## LiMg2Zn3Be3ScSe10 (Pm)
r2SCAN results
incompressibility: 60 GPa